First-principles data

HSE06 with spin-orbit coupling where it matters, over all directions predicts that HgGa2Se3 (#11) has a mean electron mass of 0.40 m_e.
G0W0@r2SCAN (with r2SCAN's spin-orbit coupling added) gives HfSiO4 (#141) a theoretical least direct gap by G0W0 with spin-orbit coupling of 8.61 eV and a theoretical excess of the least direct gap over the band gap by G0W0 with spin-orbit coupling of 0.37 eV.
r2SCAN+rVV10 predicts that Ni3Be2Si (#164) has a volume of 9.4 Å³/atom.
r2SCAN+rVV10 gives Hf2Ge (#140) a plasma frequency along a of 2.91 eV, a plasma frequency along b of 2.91 eV, a plasma frequency along c of 5.14 eV and a highest plasma frequency of any direction of 5.14 eV.
G0W0@r2SCAN predicts that CoBe2 (I4/mmm) has a lifetime of electrons at 2 eV by G0W0 of 5.6 fs, an inelastic mean free path of electrons at 2 eV by G0W0 of 4.2 nm, an inelastic mean free path of electrons at 5 eV by G0W0 of 1.6 nm, a lifetime of holes at 2 eV by G0W0 of 3.0 fs and an inelastic mean free path of holes at 2 eV by G0W0 of 0.7 nm.
r2SCAN predicts that Li2MgCl4 (Imma) has a lattice thermal conductivity along a at 300 K by the Boltzmann equation in r2SCAN of 1.98 W/(m K), a lattice thermal conductivity along b at 300 K by the Boltzmann equation in r2SCAN of 3.08 W/(m K), a lattice thermal conductivity along c at 300 K by the Boltzmann equation in r2SCAN of 1.96 W/(m K), a free path beyond which half of the heat is carried at 300 K by the Boltzmann equation in r2SCAN of 16.1 nm, a mean lattice thermal conductivity with one isotope of each element at 300 K by the Boltzmann equation in r2SCAN of 2.36 W/(m K) and a share of the heat-carrying phonons' scattering that is by four-phonon collisions at 300 K by the Boltzmann equation in r2SCAN of 11.9 %.
linear response in r2SCAN gives SrLa2Ga6 (P6/mmm) an electron-phonon coupling λ of 0.71.
HSE06 gives InGaTe3 (Cc) an energy of formation of -0.43 eV/atom.
r2SCAN+rVV10 predicts that the (101) surface of Ba4BiAsO (I4mm) has a surface energy of 0.59 J/m2.
r2SCAN, from the optical spectrum predicts that Sr4Nb3O10 (Pbca) (wavelength: 633, thickness: 10) has a plasma energy of the free electrons of 3.51 eV.
r2SCAN predicts that a (100)-oriented DyAsO4 surface (#141) has a surface energy of 0.73 J/m2.
strained cells' levels (r2SCAN, without spin-orbit coupling) predicts that 3R-MoTe2 (R3m) (temperature: 900, bands: hse06, carriers: holes, doping: 19) has a holes' deformation potential of 3.3 eV.
r2SCAN gives MgCd3S4 (#215) a lattice thermal conductivity along a at 300 K by the Boltzmann equation in r2SCAN of 8.84 W/(m K), a lattice thermal conductivity along b at 300 K by the Boltzmann equation in r2SCAN of 8.84 W/(m K), a lattice thermal conductivity along c at 300 K by the Boltzmann equation in r2SCAN of 8.84 W/(m K), a free path beyond which half of the heat is carried at 300 K by the Boltzmann equation in r2SCAN of 164.4 nm, a mean lattice thermal conductivity with one isotope of each element at 300 K by the Boltzmann equation in r2SCAN of 9.15 W/(m K) and a share of the heat-carrying phonons' scattering that is by four-phonon collisions at 300 K by the Boltzmann equation in r2SCAN of 24.5 %.
r2SCAN predicts that Ba3LaO4 (#12) has a phonon-limited resistivity at 300 K along the best direction of 30.72 μΩ cm.
a photodiode's simulation (drift-diffusion, with HSE06's gap and carriers and r2SCAN+rVV10's spectrum) gives KIrS2 (#166) (remark: for evenly absorbed light, since the calculation absorbs none) a photodiode bandwidth of 4.075 GHz and a saturation current density of 713.2 A/cm².
r2SCAN+U predicts that Mn5VO8 (#2) has a shear modulus of 54 GPa and a Young's modulus of 141 GPa.
r2SCAN predicts that AlSiCN (P3m1) has a lattice thermal conductivity along a at 300 K by the Boltzmann equation in r2SCAN of 335.00 W/(m K), a lattice thermal conductivity along b at 300 K by the Boltzmann equation in r2SCAN of 335.00 W/(m K), a lattice thermal conductivity along c at 300 K by the Boltzmann equation in r2SCAN of 231.94 W/(m K), a free path beyond which half of the heat is carried at 300 K by the Boltzmann equation in r2SCAN of 465.2 nm, a mean lattice thermal conductivity with one isotope of each element at 300 K by the Boltzmann equation in r2SCAN of 308.47 W/(m K) and a share of the heat-carrying phonons' scattering that is by four-phonon collisions at 300 K by the Boltzmann equation in r2SCAN of 2.0 %.
r2SCAN gives a (10-1)-oriented Ba3Al3N5 surface (#2) an ionization energy of 2.02 eV.
Boltzmann equation in the hybrid HSE06 predicts that chalcopyrite BeSnAs2 has a share of the lattice thermal conductivity that is tunnelling between modes at 300 K by the Boltzmann equation in HSE06 of 0.00 %, a ratio of the best direction's lattice thermal conductivity to the worst's at 300 K by the Boltzmann equation in HSE06 of 1.13, a lattice thermal conductivity in its worst direction at 300 K by the Boltzmann equation in HSE06 of 24.99 W/(m K), a mean width of the phonons, as a share of their frequency, at 300 K by the Boltzmann equation in HSE06 of 0.30 % and a mean lattice thermal conductivity in HSE06 at 300 K of 27.2 W/(m K).
the Boltzmann equation for a metal (on r2SCAN's electron-phonon coupling, with PBEsol's spin-orbit correction) gives Mg5Tl3 (#65) a mean free path of electrons at 300 K in r2SCAN, with any correction for spin-orbit coupling of 9.1 nm, a phonon-limited resistivity at 300 K in r2SCAN, with any correction for spin-orbit coupling of 16.36 μΩ cm, a resistivity at 300 K of a square wire 8 nm wide in r2SCAN, with any correction for spin-orbit coupling of 32.4 μΩ cm, a Drude lifetime of the electrons at 300 K of 8.12 fs, a ratio of the highest to the lowest resistivity by direction in r2SCAN, with any correction for spin-orbit coupling of 1.09 and a phonon-limited resistivity at 300 K along the best direction in r2SCAN, with any correction for spin-orbit coupling of 15.89 μΩ cm.
Meep, on r2SCAN gives SmMn6Ge6 (#191) a contrast of the mask's dense lines of 92.6 % and a mask's difference in best focus between two pitches of 8.2 nm.
an optimally tuned hybrid (PBE-based, with a spin-orbit correction) predicts that ZrSiO4 (I41/amd) has a theoretical excess of the least direct gap over the band gap, by the optimally tuned hybrid of 0.32 eV.
a symmetry test for piezoelectricity predicts that alpha-MnMoO4 (#12) has a largest harvesting figure e31,f²/ε of 0.0 GPa, a hydrostatic piezoelectric coefficient of 0.0 pC/N, a largest piezoelectric shear coefficient of 0.0 pC/N and a largest coupling of a shear thickness vibration of 0.0 %.
r2SCAN predicts that Mg2RuSn (#216) has a root-mean-square Fermi velocity of 5.74 10⁵ m/s.
r2SCAN predicts that a (120)-oriented Sc2Al3 surface (#43) has a work function of 4.13 eV.
r2SCAN gives a (111)-oriented ε-FeSi surface a surface energy of 2.25 J/m2.
r2SCAN gives a (001)-oriented Tb4N3 surface (#139) a surface energy of 1.10 J/m2.
r2SCAN gives Cu4MnTe4 (#12) (remark: the magnetic order is undecided) a net moment of 0.46 μB/atom.
r2SCAN gives a (112)-oriented ScMn2Ga5 surface (#139) a work function of 4.17 eV.
r2SCAN+rVV10 predicts that BaAgBiSe3 (P21/m) has a net moment of 0.00 μB/atom.
Boltzmann equation in r2SCAN+U, with Zn's mass set to 209 predicts that ZnMnFe4O8 (#216) (temperature: 300, grain: 50, mass of: Zn, mass: 209.0) (remark: without scattering by spins) has a mean lattice thermal conductivity at 300 K by the Boltzmann equation in r2SCAN+U, with one element's mass changed of 11.46 W/(m K), a lattice thermal conductivity in its best direction at 300 K by the Boltzmann equation in r2SCAN+U, with one element's mass changed of 11.46 W/(m K), a lattice thermal conductivity in its worst direction at 300 K by the Boltzmann equation in r2SCAN+U, with one element's mass changed of 11.46 W/(m K), a ratio of the best direction's lattice thermal conductivity to the worst's at 300 K by the Boltzmann equation in r2SCAN+U, with one element's mass changed of 1.00, a mean lattice thermal conductivity with one isotope of each element at 300 K by the Boltzmann equation in r2SCAN+U, with one element's mass changed of 11.82 W/(m K) and a lattice thermal conductivity along a at 300 K by the Boltzmann equation in r2SCAN+U, with one element's mass changed of 11.46 W/(m K).
r2SCAN+DMFT at 600 K with a fixed double counting, paramagnetic, with an assumed rate for phonons gives Fe6CoGe (R-3m) (double counting: fixed, bands: r2scan, kelvin: 600) a resistivity at 600 K by DMFT of 105 μΩ cm and a Seebeck coefficient at 600 K by DMFT of 5.6 μV/K.